First-principles data

When Ge(111) with a full Cl monolayer, one per outermost Ge, plus 14.4 adsorbed O per nm² (1.25 nm² surface cell) is calculated with rev-vdW-DF2//r²SCAN+rVV10 (remark: a rebuilt layer, which a real surface needn't reach; r2SCAN+rVV10 missed its lab check on level shifts), the shift of the vacuum level from the unmodified surface, relative to the potential deep in the slab is -0.10 eV.

When β-Si3N4(0001) with 6.0 OH and 6.0 NH per nm², after replacing 2.0 OH per nm² by Br (1.50 nm² surface cell) is calculated with r²SCAN+rVV10 (remark: the starting surface has a lower form), the shift of the vacuum level from the unmodified surface, relative to the potential deep in the slab is -0.11 eV.

When Cl-adsorbed AlN(10-10) (θ = 8.6 Cl/nm², initially adsorbate-free surface) (0.93 nm² surface cell) is calculated with rev-vdW-DF2//r²SCAN+rVV10 (remark: a rebuilt layer, which a real surface needn't reach), the shift of the vacuum level from the unmodified surface, relative to the potential deep in the slab is 1.64 eV.

We ran rev-vdW-DF2//r²SCAN+rVV10 on bare buckled-dimer Si(100), p(2×2) cell, following iodine adsorption to 8.5 × 10¹⁴ cm⁻² (1.18 nm² surface cell) (remark: a rebuilt layer, which a real surface needn't reach; r2SCAN+rVV10 missed its lab check on level shifts) and found that its shift of the vacuum level from the unmodified surface, relative to the potential deep in the slab is 0.43 eV.

We ran r²SCAN+rVV10 on the SrO-terminated (001) surface of tetragonal SrTiO3, bare before adsorbing 14.9 HCl per nm² (1.21 nm² surface cell) (remark: a lower structure may exist; a rebuilt layer, which a real surface needn't reach) and found that its shift of the vacuum level from the unmodified surface, relative to the potential deep in the slab is 4.27 eV.

We ran rev-vdW-DF2//r²SCAN+rVV10 on initially bare 4H-SiC(11-20), after adsorbing 7.5 S per nm² (1.07 nm² cell) (remark: r2SCAN+rVV10 missed its lab check on level shifts) and found that its shift of the vacuum level from the unmodified surface, relative to the potential deep in the slab is 0.21 eV.

We ran rev-vdW-DF2//r²SCAN+rVV10 on Cu2O(111) (initially clean) + 4.8 HCl(ads) per nm² (1.24 nm² surface cell) (remark: a rebuilt layer, which a real surface needn't reach) and found that its shift of the vacuum level from the unmodified surface, relative to the potential deep in the slab is 0.76 eV.

When initially bare rutile GeO2(110), after adsorbing 2.8 HBr per nm² (1.07 nm² cell) is calculated with rev-vdW-DF2//r²SCAN+rVV10 (remark: sensitive to the slab's thickness), the shift of the vacuum level from the unmodified surface, relative to the potential deep in the slab is -0.32 eV.

When O-adsorbed InP(110) (θ = 16.3 O/nm², initially adsorbate-free surface) (1.47 nm² surface cell) is calculated with rev-vdW-DF2//r²SCAN+rVV10 (remark: a rebuilt layer, which a real surface needn't reach; r2SCAN+rVV10 missed its lab check on level shifts), the shift of the vacuum level from the unmodified surface, relative to the potential deep in the slab is 1.30 eV.

We ran rev-vdW-DF2//r²SCAN+rVV10 on a rearranged form of amorphous Al2O3 with OH, after replacing 1.8 OH per nm² by Br (1.11 nm² cell) (remark: a rebuilt layer, which a real surface needn't reach; one patch of a glass that a learned potential made) and found that its shift of the vacuum level from the unmodified surface, relative to the potential deep in the slab is 1.36 eV.

When initially bare α-MoO3(010), after adsorbing 10.8 HCl per nm² (1.29 nm² cell) is calculated with r²SCAN+rVV10 (remark: a rebuilt layer, which a real surface needn't reach; the slab may be too thin), the shift of the vacuum level from the unmodified surface, relative to the potential deep in the slab is -0.58 eV.

We ran rev-vdW-DF2//r²SCAN+rVV10 on initially clean anatase TiO2(001) after substitution of 5.5 O atoms per nm², each by 2 Br (1.28 nm² surface cell) (remark: a rebuilt layer, which a real surface needn't reach; the starting surface has a lower form) and found that its shift of the vacuum level from the unmodified surface, relative to the potential deep in the slab is 1.36 eV.

We ran RPBE//r²SCAN+rVV10 on the initially bare hexagonal La2O3(0001) surface with 2 F in place of each of 3.3 O per nm² (1.20 nm² surface cell) (remark: a rebuilt layer, which a real surface needn't reach) and found that its shift of the vacuum level from the unmodified surface, relative to the potential deep in the slab is -0.29 eV.